Ca2Ir2O7 (space group I4_1/amd), S_{O} (next to 2 Ir), 1 of 28 replaced / DFT-HSE06 / substitutional energy 2.46 eV
AlB2-type B2Y (space group P6/mmm), Rh_{Y}, 1 of 8 replaced / DFT-HSE06 / substitutional energy 1.18 eV